When Ti3Pd3Si2Ge (P-6) is calculated with HSE06 (remark: doubtful: it includes the strain energy of another functional's geometry), the ΔE_f is -0.87 eV per atom.

We ran r²SCAN on TiZrCr (Imma) and found that its ΔE_f is 0.19 eV per atom.

We ran PBEsol on WRu8 (I4/mmm) and found that its ΔE_f is 0.09 eV per atom.

When Li2CuBiS4 (I-42m) is calculated with MACE-MPA-0 (machine-learned potential), the ΔE_f is -0.54 eV per atom.

We ran PBEsol on TiTa3C3Si (R3m) and found that its ΔE_f is -0.66 eV per atom.

We ran rMS-RPBEl on Ti2Co3Rh3 (R-3m) (remark: doubtful: it includes the strain energy of another functional's geometry) and found that its ΔE_f is -0.42 eV per atom.

We ran PET-OMAD-S (machine-learned potential) on CaAg2SnS4 (I222) (remark: doubtful: it relaxed to a cell whose proportions differ from the given one's by over 8%) and found that its ΔE_f is -0.68 eV per atom.

We ran PBEsol on La2CoCuSi4 (Amm2) and found that its ΔE_f is -0.76 eV per atom.